Calculated properties

Formula  System  Theory  Remark  Result
InGaZnO4 (amorphous)  O atom (neighbours Ga at 1.84 Å (which has 4 O), Zn at 1.93 Å (4 O), Zn at 2.05 Å (4 O); 2.95 Å from the defect) at an O vacancy (charge 0; the missing O was bonded to 1 Ga and 3 Zn; nearest metals Zn at 1.7 Å, Zn at 1.8 Å, Ga at 1.8 Å, Zn at 2.6 Å and In at 3.4 Å)  HSE06 ΔSCF on r2SCAN geometries  not checked against measurements; a learned potential made the glass  oxygen 1s core-level binding energy minus its mean value in the film without defects -0.26 eV
a-SiO2 with 4.1 surface OH sites per nm²  band of the O-H stretch of OH bonded to Si (2 modes per cell), 1.5 nm² surface cell  HSE06-D3(BJ)  one small patch, and a learned potential made the glass  average bond length for the stretching mode 0.957 Å